rhombohedral Ti₃Ru₄Zn(112̄0) in R3̄m (6.4 Å thick) was studied in DFT-r2SCAN, where its electronic density of states near the Fermi level (within about 0.2 eV) equals 0.709 states/eV per atom.
Germanium-site bismuth in orthorhombic SrMgGe in Pnma (site fraction 1/8) was studied in DFT (LDA) (remark: doubtful: it includes the strain energy of another functional's geometry), where its substitutional energy equals 0.0 eV.
monoclinic ordered Rb₀.₄Na₀.₆Br(010) in C2/m (8.9 Å thick) was studied in DFT-HSE06, where its calculated energy gap equals 4.6 eV.
Within DFT-r2SCAN, monoclinic SrAu₆Ga₂ in C2/m is found to have an a of 9.977 Å, a cell parameter along the b axis of 6.983 Å and a cell parameter along the c axis of 5.376 Å.
Aluminum-site indium (site 1 of 3) in tetragonal Ni₄AuAl₃ in P4/mmm (site fraction 1/12) was studied in DFT (LDA), where its electronic density of states near the Fermi level (within about 0.4 eV) equals 0.487 states/eV per atom.
Within DFT-r2SCAN, Ga substituting for Ge in K3GeSe3 in C2/m (1 in 4) is found to have an a of 9.124 Å, a cell parameter along the b axis of 12.88 Å, a cell parameter along the c axis of 8.453 Å, a doped-site bond distance d_avg, averaged over the 4 nearest neighbours of 2.460 Å and a ΔV_atom/V_atom of -0.249 %.
Phosphorus-site antimony (next to 3 Mo and 3 W) in trigonal TaW₂MoP₄ in P3m1 (site fraction 1/16) was studied in PET-MAD-S 1.6 (machine-learned potential), where its substitutional energy equals 2.8 eV.
monoclinic CaBiS₂Br in C2/m was studied in DFT-r2SCAN, where its m_e* equals 0.41 m_e.
tetragonal Fe₄Pd₅ in I4/mmm was studied in DFT-PBEsol, where its electronic density of states near the Fermi level (within about 0.2 eV) equals 1.027 states/eV per atom, its degree of spin polarisation around E_F equals -62.29 % and its highest spin moment of any atom equals 2.937 Bohr magnetons.
A neutral Mn vacancy in Rb3Mn2Br7 in I4/mmm (24-atom cell, from the pure elements) was studied in DFT-HSE06 (remark: not the ground state; doubtful: it includes the strain energy of another functional's geometry), where its formation enthalpy equals 4.5 eV.
Within DFT-HSE06, rhodium-site ruthenium (site 1 of 2) in tetragonal La₈Rh₅Co in I4̄ (site fraction 1/10) is found to have a substitutional energy of 1.4 eV.
Within DFT-r2SCAN, the (11-20) surface of CsCdTlCl6 in P312 (13.6 Å film) is found to have an ionisation energy of 7.5 eV.
The (100) surface of TiNi4Cu3 in I4/mmm (7.3 Å film) was studied in DFT-HSE06, where its E_vac − E_F equals 4.3 eV.
Within DFT (LDA), a neutral sulfur monovacancy in monoclinic Cu₂HgSiS₂Se₂ in C2 (relative to the pure elements, supercell of 32 atoms) (remark: doubtful: it includes the strain energy of another functional's geometry) is found to have a formation enthalpy of 2.4 eV.
Within rev-vdW-DF2, a neutral titanium interstitial in cubic Ti₄N in Pm3̄m (supercell of 35 atoms) is found to have an electronic density of states near the Fermi level (within about 0.4 eV) of 0.978 states/eV per atom.
The (110) surface of Sc4Ni5Zn in P4/mmm (6.6 Å film) was studied in HSEsol (remark: doubtful: it includes the strain energy of another functional's geometry), where its surface energy equals 1.5 J/m².